Computed values

With r2SCAN+rVV10, we obtain for the reaction P-O + HCl → P-Cl + H-O of one molecule with one P-O bond in borophosphosilicate glass (BPSG) with 3 B and 2 P atoms per 14 Si atoms (Si28B6P4O75 cell) (at one 1.57 Å bond picked for a low transition state, with the attacked P bonded to 4 O, and the leaving O to 1 P and 1 Si at an angle of 151° to the bond, at the transition state) (remark: the glass is a bond-switching model; other bonds change too; the highest of 3 saddles) a Bader charge of the attacked P of 3.58 e, a Bader charge of the leaving O of -1.51 e, a Bader charge of the molecule's Cl of -0.60 e and a Bader charge of the transferred H of 0.69 e.
Calculations on the reaction P-O + CH3OH → P-OCH3 + H-O of one molecule with one P-O bond in Si32P4O74 supercell representing PSG with Si/P = 8 (at one 1.58 Å bond picked as typical, with the attacked P bonded to 4 O, and the leaving O to 2 P at an angle of 132° to the bond, before the molecule comes) with r2SCAN+rVV10 (remark: the glass is a bond-switching model) yield a Bader charge of the attacked P of 3.76 e and a Bader charge of the leaving O of -1.55 e.